Simulation summary

Within r2SCAN+rVV10, the reaction O-H* + HfCp(OMe)3 → O-Hf(C5H5)(OMe)2* + MeOH (HfCp(OMe)3 = (cyclopentadienyl)trimethoxohafnium) at a full inhibitor layer of butanethiol (bound by BuSH + OH* → C4H9S* + H2O; 3.3 per nm²) on OH-terminated amorphous HfO2 (6.7 OH nm⁻²) (supercell area of 1.19 nm²) (remark: not checked against measurements; a surface atom is drawn up, over an unknown barrier; one patch of a glass that a learned potential made) is found to have a reaction energy from the separated reactants to the adsorbed products of 0.06 eV and a reaction energy to the fully separated products, referenced to the separated reactants of 0.73 eV.